Simulation summary

| formula | case | method | remark | result |
|---|---|---|---|---|
| Ga22Se78 glass | - | r²SCAN+rVV10 | a learned potential made the glass; this method failed its lab check; its conductivities tend to be low | thermal conductivity at 100 K from Allen-Feldman theory 0.141 W/m-K; thermal conductivity at 150 K from Allen-Feldman theory 0.149 W/m-K; thermal conductivity at 200 K from Allen-Feldman theory 0.153 W/m-K; thermal conductivity at 250 K from Allen-Feldman theory 0.155 W/m-K; thermal conductivity at 400 K from Allen-Feldman theory 0.157 W/m-K; thermal conductivity at 500 K from Allen-Feldman theory 0.157 W/m-K |
| Ge18Si16Te46.9Se19.1 glass | - | r²SCAN+D3 | a learned potential made the glass | energy of formation per atom -0.062 eV atom⁻¹ |
| glassy Zr62Cu38 | - | DFT-r2SCAN | a learned potential made the glass | harmonic cV at 100 K 0.220 J g⁻¹ K⁻¹; harmonic cV at 150 K 0.263 J g⁻¹ K⁻¹; harmonic cV at 200 K 0.281 J g⁻¹ K⁻¹; harmonic cV at 250 K 0.291 J g⁻¹ K⁻¹; harmonic cV at 300 K 0.296 J g⁻¹ K⁻¹; harmonic cV at 400 K 0.301 J g⁻¹ K⁻¹ |
| Hf16.67Si16.67O66.67 glass | Ga(Si) defect, site average | DFT-HSE06 | this method failed its lab check; a learned potential made the glass; the carrier often lies away from the defect | charge-state transition level (1-/2-) referenced to the VBM 5.41 eV; charge-state transition level (1-/2-) under the CBM 0.53 eV; charge-state transition level (2-/3-) referenced to the VBM 4.54 eV; charge-state transition level (2-/3-) under the CBM 1.40 eV |
| 43.7SiO2–41.4HfO2–14.9La2O3 glass (mol%) | - | r²SCAN+rVV10 | a learned potential made the glass | harmonic cV at 100 K 0.155 J g⁻¹ K⁻¹; harmonic cV at 150 K 0.227 J g⁻¹ K⁻¹; harmonic cV at 200 K 0.283 J g⁻¹ K⁻¹; harmonic cV at 250 K 0.327 J g⁻¹ K⁻¹; harmonic cV at 300 K 0.361 J g⁻¹ K⁻¹; harmonic cV at 400 K 0.407 J g⁻¹ K⁻¹ |
| Si0.93Al0.07O0.824N0.761 glass | - | r²SCAN+rVV10 | a learned potential made the glass | harmonic cV at 500 K 0.965 J g⁻¹ K⁻¹; harmonic cV at 600 K 1.03 J g⁻¹ K⁻¹ |
| amorphous Co73B22Zr5 | - | DFT-r2SCAN | a learned potential made the glass; this method failed its lab check | lattice thermal conductivity at 300 K 0.89 W/m-K |
| 83.5In2O3–16.5MgO glass (mol%) | - | r²SCAN+rVV10 | a learned potential made the glass | Born effective charge averaged over In atoms 3.24 e; Born effective charge averaged over Mg atoms 2.08 e; Born effective charge averaged over O atoms -2.16 e |
| 91HfO2–9TeO2 glass (mol%) | - | r²SCAN+rVV10 | a learned potential made the glass | harmonic cV at 500 K 0.325 J g⁻¹ K⁻¹; harmonic cV at 600 K 0.335 J g⁻¹ K⁻¹ |
| 57ZrO2–26SiO2–17HfO2 glass (mol%) | - | r²SCAN+rVV10 | a learned potential made the glass | Born effective charge averaged over Hf atoms 4.87 e; Born effective charge averaged over O atoms -2.33 e; Born effective charge averaged over Si atoms 3.59 e; Born effective charge averaged over Zr atoms 5.10 e |
| 83In2O3–5.7Al2O3–11.3SiO2 glass (mol%) | - | r²SCAN+rVV10 | a learned potential made the glass | harmonic cV at 100 K 0.170 J g⁻¹ K⁻¹; harmonic cV at 150 K 0.246 J g⁻¹ K⁻¹; harmonic cV at 200 K 0.305 J g⁻¹ K⁻¹; harmonic cV at 250 K 0.347 J g⁻¹ K⁻¹; harmonic cV at 300 K 0.379 J g⁻¹ K⁻¹; harmonic cV at 400 K 0.418 J g⁻¹ K⁻¹ |
| 48SiO2–52PbO glass (mol%) | - | r²SCAN+rVV10 | a learned potential made the glass; this method failed its lab check; its conductivities tend to be low | Allen-Feldman thermal conductivity at 300 K 0.399 W/m-K; coefficient of thermal diffusivity at 300 K 0.221 mm²/s |